{"compound": "Al3Sb2P", "space_group": "I-4m2, tetragonal", "method": "PET-OMat-S (machine-learned potential)", "G_Hill [GPa]": 32.45, "Young's modulus (Voigt–Reuss–Hill average) [GPa]": 81.75, "c11 [GPa]": 107.7, "c12 [GPa]": 22.39, "c13 [GPa]": 41.14, "c33 [GPa]": 85.27}